First-principles data

Q: What does SCAN give for $\mathrm{v_{Si}}^{0}$ (next to 9 Si, 4 Ti and 1 W) in orthorhombic Ti$_{3}$WSi$_{8}$ (space group C222, no. 21) (24-atom host supercell)?
A: The electronic DOS in a window of about ±0.4 eV centered on the Fermi energy is 0.363 states/eV per atom.

Task: estimate the r2SCAN meta-GGA result for $\mathrm{v_{Ca}}^{0}$ in cubic Ca$_{3}$YAu$_{4}$ (space group Im$\bar{3}$m, no. 229) (32-atom host supercell).
Answer: average outward movement of the atoms coordinating the defect site 0.126 Å and maximum change in position of a host atom 0.171 Å

Q: What does HSE06 hybrid DFT give for a neutral Be-on-Cu antisite in BeCu2Cl4 (space group I-42m) (35-atom cell)?
A: The calculated largest gap near E$_{F}$ is 3.651 eV and the calculated gap between the highest occupied and lowest unoccupied levels is 0.000 eV.

Q: What does GGA-PBEsol give for the (010) surface of Ba3In4Ge2 (space group C2/m) (7.1 Å film)?
A: The specific surface energy is 0.7 J m⁻².

Task: estimate the HSE06 hybrid DFT result for the (110) facet of cubic ScZrRuCo (space group F$\bar{4}$3m, no. 216) (4.5 Å thick film) (remark: doubtful).
Answer: work function Φ 3.9 eV

Q: What does GGA-PBEsol give for the (11$\bar{2}$0) facet of rhombohedral CdIn$_{4}$Sb$_{4}$S (space group R3m, no. 160) (4.5 Å thick film)?
A: The specific surface energy is 0.3 J m⁻².

Task: estimate the r2SCAN meta-GGA result for the (110) surface of CrTaC2 (space group P4/mmm) (6.5 Å film) (remark: doubtful).
Answer: magnetic moment per atom 0.6 Bohr magnetons per atom

Task: estimate the HSE06+D3 result for monoclinic SbSeCl (space group C2/m, no. 12).
Answer: avg. interlayer spacing 6.287 Å

Task: estimate the r2SCAN meta-GGA result for $\mathrm{Pt_{Pd}}$ in trigonal Ca$_{6}$Pd$_{2}$Ge (space group P31m, no. 157) (site fraction 1/6).
Answer: energy of substitution -0.8 eV

Q: What does rev-vdW-DF2 give for the (100) facet of tetragonal BaCuAs (space group I4$_{1}$md, no. 109) (8.8 Å thick film)?
A: The work function Φ is 3.0 eV.

Task: estimate the HSEsol result for $\mathrm{Mg_{Au}}$ in trigonal CuPd$_{6}$AuSn$_{4}$ (space group P$\bar{3}$m1, no. 164) (site fraction 1/4).
Answer: electronic DOS in a window of about ±0.4 eV centered on the Fermi energy 0.242 states/eV per atom

Task: estimate the HSE06 hybrid DFT result for $\mathrm{Li_{i}}^{0}$ in monoclinic Mg$_{3}$Cd$_{5}$S$_{6}$Se$_{2}$ (space group Cm, no. 8) (32-atom host supercell).
Answer: calculated largest gap near E$_{F}$ 2.282 eV and calculated gap between the highest occupied and lowest unoccupied levels 0.000 eV